First-principles data

Compound  Space group  Case  Theory  Remark  Result
a-In-Ga-O (cation ratio In:Ga = 1:5)  -  Ga atom (bonded to 4 O; 3.69 Å from the defect) at an O vacancy with two H 3.9 and 4.1 Å away (charge 0; as two H on metals; the missing O was bonded to 3 Ga; the metals nearest to the vacant site are Ga at 2.1 Å, Ga at 2.1 Å, Ga at 2.8 Å, Ga at 2.9 Å and Ga at 2.9 Å)  LAK on r2SCAN geometries  such values missed their lab check; a learned potential made the glass; includes a lasting rearrangement of the glass  ⁷¹Ga quadrupole coupling constant (C_Q) 11.5 MHz
a-Ga-Zn-O (cation ratio Ga:Zn = 2:1)  -  Ga atom (with a share of the trapped electrons; neighbours O at 1.89, 1.90 and 2.06 Å; nearest metal Ga at 2.43 Å; 1.8 Å from the defect) at an O vacancy (charge 0; the missing O was bonded to 3 Ga; nearest metals Ga at 1.3 Å, Ga at 1.8 Å, Ga at 2.9 Å, Zn at 3.4 Å and Ga at 3.5 Å)  LAK on r2SCAN geometries  such values missed their lab check; a learned potential made the glass; includes a lasting rearrangement of the glass  ⁷¹Ga quadrupole coupling constant (C_Q) 31.7 MHz; quadrupolar asymmetry 0.87
monoclinic ZrO₂  -  Zr-site Ge adjacent to a missing O atom, charge -1, spin 1/2, on the O site with 3 Zr at a mean 2.09 Å, about C1 symmetry, nucleus: Zr with 6 O at 2.03 to 2.19 Å, 3.5 Å from the atom with the most spin  PBEsol on HSE06 geometries  the isotropic part is numerically unsure by about 3 MHz; the isotropic part lacks core polarization  ⁹¹Zr isotropic hyperfine coupling constant -28.0 MHz
α-cristobalite SiO2(101) with 4.9 single silanols per nm²  -  band of the rock of CH3 bonded to C (the highest in wavenumber of 3 such; one mode per cell) at the reacting site after the step O-SiMe3* + AlMe2(OiPr) → O-AlMe(OiPr)* + SiMe4 (earlier: SiMe3(NMe2) binds at O-H and loses NMe2 as HNMe2), 1.6 nm² cell  r2SCAN+rVV10  not checked against measurements; the product may have lower forms  per-cell infrared absorption intensity for light polarized normal to the surface 2.5 km/mol
bare RuAl(110)  -  ordered monolayer of the phosphonic acid C6H2F5O3P (R-PO(OH)2 → RPO3H* + ½ H2, R = pentafluorophenyl), 2.66 molecules per nm², 1 per cell  r2SCAN+rVV10 on rev-vdW-DF2 geometries  not checked against measurements; r2SCAN+rVV10's magnetism here may be an artefact  average reaction energy per adsorbate (uncoated surface and gas as reference, negative = favourable) -2.26 eV; work function of the unfunctionalized surface 4.81 eV
non-passivated (112̄0) surface of 4H-SiC  -  C atom (bonded to H and 2 C, and to C of the surface) of intact adsorbed aniline, coverage 0.93 per nm²  HSE06 ΔSCF on r2SCAN+rVV10 geometries  not checked against measurements  core-level C 1s binding-energy shift (relative to C bonded to H and 2 C in gaseous aniline, 1.39 and 1.39 Å from its heavy neighbours) 0.66 eV
SiH₄* → SiH₃* + H* step on Si-terminated NbSi₂(101̄2) at a N(CH₃)₂ precoverage of 3.9 nm⁻²  -  1.53 nm² cell  r2SCAN+rVV10//rev-vdW-DF2  not checked against measurements; the layer rearranges into a higher form than its reference, and a lower one may exist; it may split as it lands  ΔE_rxn (species adsorbed separately) -0.65 eV
OsSi  #221  suspended (111)-oriented film, 1.1 nm in thickness,, 13 atomic layers, both faces Si-terminated, 300 K, current along [1-21]  PBEsol + non-self-consistent spin-orbit coupling on rescaled r2SCAN geometries  not checked against measurements  ballistic conductance divided by width (G_b/W) 7.68 G₀/nm; ballistic conductance per unit cross-sectional area 0.540 ×10¹⁵ S/m²; ballistic conductance per unit area normalised by its bulk value 1.57; σ/σ_bulk (same constant τ) 1.07
short-circuited Au(110)/Hf₀.₅Zr₀.₅O₂(001)/Au(110) capacitor with a polar Pca2_1 film  -  8 cation planes thick, ordered alloy, fcc Au strained to fit the film, abrupt single-domain model, polarization counted from cubic fluorite  HSE06 band edges on the r2SCAN+rVV10 line-up  this method missed its lab check; the electrode is strained by up to 6.0%; an electrode reconstructed  electron barrier height for polarization directed away from the interface 3.43 eV; electron barrier height for polarization directed toward the interface 3.52 eV; hole barrier height for polarization directed away from the interface 2.40 eV; Schottky barrier for holes Φ_Bp (P toward the contact) 2.31 eV
a-In-Zn-O (cation ratio In:Zn = 1:5)  -  Zn atom (bonded to 4 O at 1.96 to 2.20 Å), defect-free, quenched sample 3  r²SCAN  such values missed their lab check; a learned potential made the glass  C_Q(⁶⁷Zn) 30.4 MHz; quadrupolar asymmetry 0.51
aminated monoclinic HfO2(001), with 3.8 bridging NH2 and 3.8 bridging OH per nm², then modified (NH2 replaced by Br: 0.9 per nm²)  -  recoil ejection of Br from the surface, kick along the outward normal to the Br atom, which has 1 Br-Hf bond to the surface and lies 0.19 Å below the highest atom, 1.06 nm² cell at 0 K  r2SCAN+rVV10 on r2SCAN geometries  not checked against measurements  neutral Br removal energy at frozen geometry 5.16 eV
w-AlN  -  Al-site Ca adjacent to Al-site Mg, charge +1, spin 3/2, about Cs symmetry, nucleus: Al with 4 N at 1.86 to 1.90 Å, 5.24 Å from the atom with the most spin, mean of 2 alike  DD-PBE0 on HSE06 geometries  a state with opposed spins is lower; the ground state is unsure  e²qQ/h of ²⁷Al 6.30 MHz; Voronoi spin population of the atom -0.004 electrons
cubic ZnSe  -  Se-site Cl adjacent to Se-site N, charge 0, Cs symmetry, local vibrational mode: the 2nd highest of 4  PBEsol at r2SCAN's lattice  -  harmonic vibrational frequency (64-site supercell, single k-point) 536 cm⁻¹
a Si dangling bond (backed by two O and one Si) near the interface of SiO2 on Si(110)  -  1.4 Å into the amorphous SiO2 from interface 1, total charge 0, reaction: among the atoms of Si• + H2S, a step that breaks S-H and forms Si-H  RPBE  one path at one site in one model; a more direct path may be much lower; the products have a lower arrangement; not checked against measurements  reverse energy barrier 0.31 eV
Al vacancy near the interface of a Si₃N₄ layer on the polar faces of Al₀.₂₅Ga₀.₇₅N  -  3.9 Å into the Al0.25Ga0.75N from interface 2, the N face, (000-1), of Al0.25Ga0.75N against Si3N4, at a site bonded to 4 N, Fermi level at the VBM of Al0.25Ga0.75N, against fcc Al  HSE  one site in one model; a nearby site is lower; a lower state of another sort isn't counted; a hybrid's energy for a metal is a doubtful reference; not checked against measurements  formation energy, charge state -2 13.14 eV
the reaction Al(CH3)3* → Al(CH3)2* + CH3* on Al/Ni-terminated NiAl(110) precovered with 1.2 iPr-dad per nm²  -  1.64 nm² cell, iPr-dad: 1,4-diisopropyl-1,4-diazabutadiene  RPBE//rev-vdW-DF2  -  activation energy of the reverse reaction from the separately adsorbed products 0.29 eV; apparent activation barrier, referenced to the gas-phase reactant 0.72 eV